With PBEsol+D3(BJ), we obtain for SrB2PbS6 (P-1) a computed electronic band gap of 0.40 eV. With GGA-PBEsol, we obtain for a (100) surface slab of RhIr8 (thickness ≈ 8 Å, indexed as {110} in the underlying cubic cell, Au substituted for the outermost Ir) an electron work function of 5.29 eV. Calculations on SnSr2Ge2 (P4/mbm) with optB88-vdW yield a D(E) averaged from about 0.4 eV below to about 0.4 eV above E_F of 0.458 states/eV per atom. With GGA-PBEsol, we obtain for the (100) surface of Sr2MnO3F (P4/nmm) (9.5 Å film) (remark: not the ground state) a D(E) averaged from about 0.2 eV below to about 0.2 eV above E_F of 0.088 states/eV per atom, a degree of spin polarisation around E_F of 99.99 % and a maximum local spin moment of 3.269 μ_B. With r2SCAN+rVV10, we obtain for a neutral germanium monovacancy in RhAgGeS4 (Imma) (cell size N_atoms = 28) (remark: doubtful) a cell spin magnetic moment of 1.907 μ_B. Calculations on a neutral Cd-on-Zn antisite (site 1 of 4) in Cd3Zn5Te8 (Pmm2) (32-atom cell, from the pure elements) with GGA-PBEsol yield a ΔE_f of 0.07 eV. With r²SCAN, we obtain for Cd substituting for Al (12-fold site) in Ti6Ni7Al16 (Fm-3m) (1 in 16) a D(E) averaged from about 0.4 eV below to about 0.4 eV above E_F of 0.400 states/eV per atom. With r²SCAN, we obtain for CuRb5Sb2 (R-3m) a hole eff. mass (directional harmonic avg.) of 1.285 mₑ. With GGA-PBEsol, we obtain for a (100)-oriented surface of Pt7ZrSi2 (I4/mmm) (7.9 Å thick layer) a surface formation energy of 2.16 J m⁻². With HSE03, we obtain for a (11-20)-oriented surface of PtCo2Te6 (P-31m) (6.7 Å thick layer) (remark: doubtful: it includes the strain energy of another functional's geometry) a surface formation energy of 0.76 J m⁻². With r2SCAN+SOC, we obtain for Hf substituting for Ti (8-fold site) in Ti5Si3 (P63/mcm) (1 in 30) a ΔE_sub of 0.67 eV. Calculations on a potassium substitutional on strontium (site 2 of 2) in CuSr2Si (R3m) (on 1 of 26 sublattice sites) with r²SCAN yield a ΔE_sub of 1.04 eV. Calculations on W2Nb4TaZrS16 (Amm2) with rev-vdW-DF2 yield a ΔH_f of -1.16 eV per atom. Calculations on a (11-20)-oriented surface of ZnHg3Te4 (R3m) (9.1 Å thick layer) with HSE yield a computed lowest direct band-gap energy E_dir of 1.540 eV. With HSE, we obtain for P substituting for Se (4-fold site) in Mo6BiSe8 (R-3) (1 in 16) (remark: doubtful: it includes the strain energy of another functional's geometry) a ΔE_sub of 0.77 eV. Calculations on Br substituting for S (site 5 of 5) in Sn4S5SeTe2 (Pm) (1 in 10) with rVV10 yield a ΔE_sub of -0.46 eV. Calculations on a (110)-oriented surface of Al5Ni2Pt2Ru (P4mm) (8.5 Å thick layer) with r²SCAN yield an avg. NN distance r_NN of 2.494 Å, a distance between the top and bottom atomic planes of the slab of 6.475 Å and a shortest interatomic contact of 2.361 Å. Calculations on Ga2Ti6As (P-62m) with r²SCAN yield a D(E) averaged from about 0.2 eV below to about 0.2 eV above E_F of 0.734 states/eV per atom. Calculations on a (10-10)-oriented surface of CuLaMg (P-62m) (6.6 Å thick layer) with HSE (remark: doubtful: it includes the strain energy of another functional's geometry) yield a surface formation energy of 1.00 J m⁻². Calculations on Sn substituting for In (site 2 of 2) in ScIn2CrO6 (R3) (1 in 8) with PBEsol+DMFT yield a largest lasting magnetic moment of any d shell in the paramagnetic regime of 2.932 μ_B and a max. instantaneous d moment of 3.060 μ_B. Calculations on InZn3Pt4Mg4 (P-43m) with r²SCAN yield a ΔH_f of -0.56 eV per atom. Calculations on a gold substitutional on rhodium (next to 12 Nb and 2 Rh) in Rh3Nb13 (Amm2) (on 1 of 6 sublattice sites) with N12 yield a D(E) averaged from about 0.4 eV below to about 0.4 eV above E_F of 0.890 states/eV per atom. With HSE, we obtain for neutral antisite sulfur on the tellurium sublattice (next to 3 Bi) in Ge2Bi2STe4 (R3m) (cell size N_atoms = 36) a computed largest E_g near the Fermi energy of 0.815 eV and a computed energy gap between occupied and unoccupied states of 0.815 eV. With r²SCAN, we obtain for a (100)-oriented surface of CuLi5O4 (P-1) (9.9 Å thick layer) a surface formation energy of 0.66 J m⁻².